Formula & Space group & Method & Remark & Energy of mixing from SiC2N4 and SnC2N4 in the Pn-3m structure [meV/atom] \\
\hline
SnSiC₄N₈ & P-43m & PBEsol & doubtful: the cell and its end members may not have kept one structure & -0.685 \\